1. Li2IBr in P4/mmm: r²SCAN (remark: doubtful: it includes the strain energy of another functional's geometry) LiBr–LiI mixing energy (Fm-3m endmembers as reference) 27.43 meV/atom